Calculated properties

Sc₂Pd₃Au₄ (#12)
functional: PBEsol
density of states within about 0.2 eV of the Fermi level: 0.500 states/eV per atom

Mg2Y3Au2AgIn (Amm2)
functional: PBEsol
remark: without LO-TO splitting
highest zone-center phonon frequency: 260 cm-1

Ta2NiGe (P21/m)
functional: PET-OMat-S (machine-learned potential)
formation energy: -0.30 eV/atom

In₅GaAs₂Sb₄ (#5), (100) surface plane, 20.1 Å film
functional: r2SCAN
surface energy: 0.45 J/m2